1. tetragonal Ti5In2Al [I4/mcm]: r2SCAN+rVV10 E_f -0.28 eV/atom
2. Lu16Bi15AuO48 [P1], no spin: r2SCAN meta-GGA E_f -2.48 eV/atom